Simulation summary

When FeF4 (C2/c) (temperature: 300) is calculated with Boltzmann equation in r2SCAN+U (remark: without scattering by spins), the average lattice thermal conductivity at 300 K (r2SCAN+U) is 1.47 W m⁻¹ K⁻¹, the minimum over directions of the lattice thermal conductivity κl at 300 K from Boltzmann transport using r2SCAN with a Hubbard U correction is 0.65 W m⁻¹ K⁻¹ and the κL,max/κL,min at 300 K from the r²SCAN+U phonon BTE is 3.04.
We ran r2SCAN+rVV10 on Ge3Te2Se (Pnma) and found that its K0 is 26 GPa.
We ran r2SCAN+rVV10 on arsenopyrite-type OsAsS and found that its ρ is 10.11 g/cc, its formation energy with respect to competing phases is -45 meV per atom and its cohesive energy Ec is 5.37 eV per atom. As measured, it has a density of 10.07 g/cm³ (arsenopyrite type, 298 K, X-ray density).
We ran r2SCAN+rVV10 on chalcopyrite CdSiAs2 and found that its ρ is 5.09 g/cc, its formation energy with respect to competing phases is -49 meV per atom and its cohesive energy Ec is 3.26 eV per atom. In the lab, CdSiAs2 (I-42d) shows a density of 5.12 g/cm³ (chalcopyrite, from lattice constants).
We ran r2SCAN+U on GaMn2Na5F12 (P-1) and found that its modulus of elasticity in shear is 27 GPa and its Young's modulus E is 68 GPa.
When Ba3Lu2Y2O9 (R3) is calculated with DFT-r2SCAN, the ρ is 6.79 g/cc, the formation energy with respect to competing phases is -1 meV per atom and the cohesive energy Ec is 6.52 eV per atom.
We ran DFT-r2SCAN on Os2Ru2ThAs10P2 (C2/m) (temperature: 300) and found that its r2SCAN-BTE phonon thermal conductivity at 300 K, maximised over all directions is 5.87 W m⁻¹ K⁻¹, its directionally averaged lattice thermal conductivity κl at 300 K for a monoisotopic composition (Peierls–Boltzmann equation, r2SCAN) is 5.53 W m⁻¹ K⁻¹, its Γ_4ph/Γ_total of heat-carrying phonons at 300 K (r2SCAN, BTE) is 7.2 %, its mean free path above which phonons carry half of the heat at 300 K (Boltzmann transport, r²SCAN) is 27.6 nm, its aa component of the lattice thermal conductivity tensor at 300 K (BTE with r2SCAN force constants) is 5.39 W m⁻¹ K⁻¹ and its κL along b at 300 K (r2SCAN, phonon BTE) is 5.87 W m⁻¹ K⁻¹.
When NaMoO2 (P-1) (temperature: 300) is calculated with DFT-r2SCAN, the κL along c at 300 K (r2SCAN-BTE) is 8.00 W m⁻¹ K⁻¹.